Compound & Symmetry & System & Functional & Result \\
\hline
WMoC & P2$_{1}$/c & - & r²SCAN & average Bader volume per W atom 14.4 Å^3; average Bader volume per Mo atom 13.7 Å^3; average Bader volume per C atom 9.2 Å^3 \\
Ta$_{5}$VIr$_{2}$ & P$\bar{4}$m2 & 193Ir Mössbauer spectroscopy & r²SCAN & Ir isomer shift relative to Ir metal 1.54 mm/s \\
Cs$_{2}$Bi$_{3}$ & Fmmm & - & r2SCAN+rVV10 & intensity reflection coefficient at 450 nm 32 %; intensity reflection coefficient at 550 nm 32 %; intensity reflection coefficient at 633 nm 32 %; intensity reflection coefficient at 650 nm 35 % \\
SrLa4Al4TiO15 & Cmmm & - & r2SCAN shifted to the HSE06 gap & refractive index along the a axis at 589 nm 2.09; refractive index at 589 nm for light polarized along b 2.10; n (E ∥ c, λ = 589 nm) 2.09 \\
Ba2HoCu4O8 & Cmmm & - & r²SCAN & bulk modulus B 119 GPa \\
Ni$_{2}$AuAl & P4/mmm & - & r²SCAN & elastic shear modulus 87.5 GPa; E-modulus 228 GPa; Poisson's ratio 0.30; calculated density 11.1 g/cm^3; inverse volume compressibility 190 GPa; universal anisotropy index A^U 0.73 \\
MnAu$_{8}$Zn$_{6}$ & R$\bar{3}$ & - & r²SCAN & DOS at the Fermi level (SOC included) 0.28 per eV per atom \\
Sc$_{3}$Pt$_{3}$Al$_{8}$ & C2/m & - & r²SCAN & interband ε$_{2}$ at 0.5 eV 61; interband ε$_{2}$ at 0.75 eV 45; interband ε$_{2}$ at 1 eV 39; interband ε$_{2}$ at 1.25 eV 32; interband ε$_{2}$ at 1.5 eV 26; interband ε$_{2}$ at 2 eV 20 \\